At the DFT (PBEsol) level, W substituting for Sc at the Σ5 (210)[001] symmetric tilt grain boundary in L12 Al3Sc (0.89 solute atoms per nm²) (remark: not checked against measurements) shows a most-stable-site segregation energy, bulk Al3Sc same-site reference, negative when bound of -0.40 eV.